First-principles data

We ran HSE06 + spin-orbit coupling on electrons in Ag6TeO6 (R-3) and found that its thermopower S with 1e+18 carriers/cm³ at 900 K is -537 uV/K, its thermopower S with 1e+19 carriers/cm³ at 900 K is -347 uV/K and its thermopower S with 1e+20 carriers/cm³ at 900 K is -164 uV/K.
We ran HSE06 + spin-orbit coupling on electron carriers in ordered Mg0.5Cd0.5Se (Pmc2_1) and found that its thermopower S with 1e+18 carriers/cm³ at 900 K is -415 uV/K, its thermopower S with 1e+19 carriers/cm³ at 900 K is -224 uV/K and its thermopower S with 1e+20 carriers/cm³ at 900 K is -79 uV/K.
We ran HSE06 + spin-orbit coupling on holes in the valence band of CuP3O8 (C2/m) (remark: The holes are so heavy that they may hop rather than move in bands, which the calculation assumes) and found that its thermopower S with 1e+18 carriers/cm³ at 900 K is 823 uV/K, its thermopower S with 1e+19 carriers/cm³ at 900 K is 624 uV/K, its thermopower S with 1e+20 carriers/cm³ at 900 K is 426 uV/K and its thermopower S with 1e+21 carriers/cm³ at 900 K is 222 uV/K.
When holes in ilmenite-type TlSbO3 (R-3) is calculated with HSE06 + spin-orbit coupling, the thermopower S with 1e+18 carriers/cm³ at 900 K is 612 uV/K, the thermopower S with 1e+19 carriers/cm³ at 900 K is 415 uV/K, the thermopower S with 1e+20 carriers/cm³ at 900 K is 228 uV/K and the thermopower S with 1e+21 carriers/cm³ at 900 K is 104 uV/K.
When holes in Ga2SeS2 (Imm2) is calculated with r²SCAN + spin-orbit coupling (remark: The undoped crystal's own electrons and holes change the coefficient by 10 μV/K or more up to 10¹⁸ per cm³ at 900 K, and the second set's often at heavier doping and lower temperature too. Those values hang on the gap, and on giving electrons and holes the same relaxation time. r2SCAN usually makes a gap too narrow. HSE06 gives these bands a gap of 1.66 eV), the thermopower S with 1e+18 carriers/cm³ at 900 K is 686 uV/K, the thermopower S with 1e+19 carriers/cm³ at 900 K is 504 uV/K, the thermopower S with 1e+20 carriers/cm³ at 900 K is 308 uV/K and the thermopower S with 1e+21 carriers/cm³ at 900 K is 125 uV/K.
We ran HSE06 + spin-orbit coupling on holes in the valence band of Sr2Ca2As2O (I4/mmm) and found that its thermopower S with 1e+18 carriers/cm³ at 900 K is 648 uV/K, its thermopower S with 1e+19 carriers/cm³ at 900 K is 450 uV/K, its thermopower S with 1e+20 carriers/cm³ at 900 K is 258 uV/K and its thermopower S with 1e+21 carriers/cm³ at 900 K is 105 uV/K.
When holes in the valence band of ordered Mg0.5Zn0.5Se (R3m) is calculated with r²SCAN + spin-orbit coupling, the thermopower S with 1e+18 carriers/cm³ at 900 K is 713 uV/K, the thermopower S with 1e+19 carriers/cm³ at 900 K is 515 uV/K, the thermopower S with 1e+20 carriers/cm³ at 900 K is 321 uV/K and the thermopower S with 1e+21 carriers/cm³ at 900 K is 153 uV/K.
When electron carriers in TiCoP (Pnma) is calculated with HSE06 + spin-orbit coupling, the thermopower S with 1e+18 carriers/cm³ at 900 K is -18 uV/K, the thermopower S with 1e+19 carriers/cm³ at 900 K is -18 uV/K, the thermopower S with 1e+20 carriers/cm³ at 900 K is -22 uV/K and the thermopower S with 1e+21 carriers/cm³ at 900 K is -48 uV/K.